Calculated properties

[DFT (r2SCAN)] BiPdSnO6 (P-31c): formation energy = -1.07 eV per atom
[DFT (r2SCAN)] Sr2(PO4)I (P21/c): formation energy = -2.96 eV per atom